Computed values

Ag2Mg9Sr (I4_1/amd, #141) by DFT (r2SCAN) => maximum ρλ over the transport axes 29.6 ×10⁻¹⁶ Ω m²
Ca3MnNiO6 (R-3c, #167) by r2SCAN+U => bulk modulus K 134 GPa
Fr2TlCuBr6 (Fm-3m) by r2SCAN+rVV10 => centre of gravity of the occupied Br 4p states with respect to the Fermi energy -2.12 eV
C2La6N (C2/m, #12) by r2SCAN+rVV10 => bulk modulus K 38 GPa
La4Co3O9 (Pnma) by r2SCAN+U => average QTAIM atomic volume of La 18.4 Å³, average QTAIM atomic volume of Co 9.6 Å³, average QTAIM atomic volume of O 13.2 Å³
C21H15F2NO (P2_1, #4) by r2SCAN+rVV10 => electron effective mass along b 8.4 m_0, electron effective mass along [100] 19 m_0
B3FeTi (Cmcm, #63) by DFT (r2SCAN) => net magnetic moment μ 0.00 Bohr magnetons per atom
Be2F6Fe (C2/c, #15) by r2SCAN+U => electron DOS mass m_de 21 m_0, electron effective density of states (Nc) at 300 K 2.5e+21 per cm³, energy difference from the first conduction band to the next with the same spin 0.00 eV, exchange splitting between the conduction band minima of the two spin channels 0.73 eV, effective mass of holes 40 m_0, hole DOS effective mass 17 m_0
HgMgO4Pt (Imma, #74) by DFT (r2SCAN) => minimum platinum–oxygen bond distance d_min 2.03 angstrom, minimum magnesium–oxygen bond distance d_min 2.05 angstrom, minimum mercury–oxygen bond distance d_min 2.14 angstrom
In2LaY2 (Cmcm, #63) by DFT (r2SCAN) => σ_abs/V for a small spherical nanoparticle in water at λ = 400–700 nm 16 μm²/μm³, σ_abs/V for a small spherical nanoparticle in water at λ = 700–1350 nm 4.1 μm²/μm³
BaLaN4 (C2, #5) by DFT (r2SCAN) => rigidity modulus 35.6 GPa, Young's modulus (Y) 93.0 GPa, transverse contraction ratio 0.31, volumetric mass density 5.64 g/cm^3, K 79.8 GPa, Ranganathan–Ostoja-Starzewski anisotropy index 2.9
Ca3Ni2Si4 (C2/m, #12) by DFT (r2SCAN) => minimum nickel–silicon bond distance d_min 2.26 angstrom, minimum calcium–silicon bond distance d_min 3.01 angstrom
GeSSe (P2_1/c, #14) by r2SCAN+rVV10 => hole DOS effective mass 1.3 m_0, 300 K effective density of valence-band states N_V 3.9e+19 per cm³, E(VB) − E(VB−1) 0.02 eV
C7H7BBr2O4 (P-1, #2) by r2SCAN+rVV10 => hole effective mass m_h* at 9° from [100] 1.5 m_0, hole effective mass at 10° from the normal to the ac plane 4.7 m_0, effective mass of holes at 5° to the ab-plane normal 37 m_0
MnNi2Rh (I-4m2, #119) by DFT (r2SCAN) => DOS at E_F 1.01 per eV per atom
Sc4IrAu3 (P4/mmm) by DFT (r2SCAN) => σ_abs/V for a small spherical nanoparticle in water at λ = 400–700 nm 26 μm²/μm³, σ_abs/V for a small spherical nanoparticle in water at λ = 700–1350 nm 7.7 μm²/μm³
O5V2 (C2/m, #12) by r2SCAN+rVV10 => C44 34.2 GPa, C55 43.5 GPa, C66 47.8 GPa, C15 8.7 GPa, C25 -3.9 GPa, C35 -2.9 GPa
AgScS2 (R-3m) by DFT (r2SCAN) => C11 86.2 GPa, C12 30.2 GPa, C13 46.9 GPa, C33 218 GPa, C44 -0.1 GPa, C14 2.6 GPa
CrCs2Cu2S4 (P4_2/mcm, #132) by DFT (r2SCAN) => electron DOS mass m_de 0.57 m_0, electron effective density of states (Nc) at 300 K 1.1e+19 per cm³, energy difference from the first conduction band to the next with the same spin 0.38 eV, exchange splitting between the conduction band minima of the two spin channels 0.70 eV, effective mass of holes 1.2 m_0, hole DOS effective mass 0.95 m_0
PaPt2Ru (P4/mmm, #123) by DFT (r2SCAN) => formation energy per atom -0.93 eV atom⁻¹
CaCuScTe3 (P21/m) by hybrid DFT (HSE06) => calculated band gap 0.86 eV
Na2Pd3O4 (Immm) by r2SCAN + spin-orbit coupling => spin splitting ΔE_VB 0.00 meV, spin-splitting parameter α of the valence band 0.00 eV Å, SOC-induced conduction-band spin splitting 0.00 meV, conduction band spin splitting parameter α_c 0.00 eV Å
Nb5Ru2V (I4/mmm, #139) by DFT (r2SCAN) => rigidity modulus 81.9 GPa, Young's modulus (Y) 219 GPa, transverse contraction ratio 0.33, volumetric mass density 9.21 g/cm^3, K 219 GPa, Ranganathan–Ostoja-Starzewski anisotropy index 0.73
CoNdSb2 (P4/nmm, #129) by DFT (r2SCAN) => minimum cobalt–antimony bond distance d_min 2.55 angstrom, shortest Sb–Sb distance 3.10 angstrom, minimum neodymium–cobalt bond distance d_min 3.22 angstrom
C16H12N6O6 (P21/c) by r2SCAN+rVV10 => distance to the convex hull 270 meV/atom, E_coh 5.18 eV atom⁻¹, volumetric mass density 1.68 g/cm^3
Cl8CsNpRb2 (P2/m, #10) by r2SCAN+rVV10 => formation energy per atom -2.07 eV atom⁻¹
Ca3NiIn3Ge2 (P-62m) by DFT (r2SCAN) => per-atom electron population of the occupied Ni(3d) states 9.0, centre of gravity of the occupied Ni 3d states with respect to the Fermi energy -1.38 eV, per-atom electron population of the occupied In(5s) states 1.2, centre of gravity of the occupied In 5s states with respect to the Fermi energy -5.62 eV, per-atom electron population of the occupied In(5p) states 2.4, centre of gravity of the occupied In 5p states with respect to the Fermi energy -2.78 eV
CsGeVF6 (P1) by r2SCAN+U => site-resolved magnetic moment (V) 1.45 Bohr magnetons
BaY2In3 (P4/mmm) by DFT (r2SCAN) => average Bader charge of Ba 1.08 e, average Bader charge of Y 1.45 e, average Bader charge of In -1.33 e
In3Mg4Rh2 (C2/m, #12) by DFT (r2SCAN) => hyperbolic spectral bandwidth Δ(ħω) 0.00 eV, mean ε2 over 800–2500 nm (interband only, no Drude term) 32
O6PaScV (C2, #5) by DFT (r2SCAN) => μ_0M 0.11 T
Mg8Pt2Sn (C2/m) by DFT (r2SCAN) (remark: metallic, and in good metals electrons carry most of the heat) => B/G 2.16, P-wave velocity V_P 4.18 km s⁻¹, shear sound velocity 2.23 km s⁻¹, mean sound velocity v_m 2.49 km s⁻¹, Debye temperature θ_D 274 K, glass limit of κ_lat 0.65 W/m-K